First-principles data

rVV10 predicts that Va_Zn× in C2N4SrZn (P2_1/m) (32-atom supercell) (remark: doubtful: the moment doesn't fit the electron count, so bands are partly filled on this k-mesh) has a net spin moment of the cell of 1.544 μB and a largest spin moment on one atom of 0.190 μB.

SCAN+rVV10 predicts that F_i× in K2Li2O4Pb (C2/m) (27-atom supercell) has a net spin moment of the cell of 1 μB and a largest spin moment on one atom of 0.628 μB.

DFT-PBEsol predicts that Ir_Ge in rutile GeO2 (P4_2/mnm) (sublattice concentration 1/16) has a net spin moment of the cell of 1 μB and a largest spin moment on one atom of 0.486 μB.

PBEsol+SOC predicts that a neutral Cl-on-Tl antisite in TlO3Cl (R3m) (35-atom cell) has a net spin moment of the cell of 1.99 μB, a largest spin moment on one atom of 0.471 μB and a largest orbital moment on one atom, in size of 0.017 μB.

SCAN+rVV10 predicts that Va_La× (site 1 of 2) in HfLa2O6Sr (R3) (40-atom supercell) has a net spin moment of the cell of 3 μB and a largest spin moment on one atom of 0.497 μB.

vdW-DF2 gives P_Se in I3NbSe (C2/c) (sublattice concentration 1/8) a net spin moment of the cell of 1 μB and a largest spin moment on one atom of 0.357 μB.

hybrid DFT (HSE06) gives Pb_In (site 2 of 6) in ordered In0.75Ga0.25P (R3m) (sublattice concentration 1/18) (remark: doubtful) a net spin moment of the cell of 0.500 μB and a largest spin moment on one atom of 0.062 μB.

vdW-DF-cx gives Cu substituting for Ag in AgFeS2 (I-42d) (1 in 16) a net spin moment of the cell of 0.000 μB and a largest spin moment on one atom of 3.186 μB.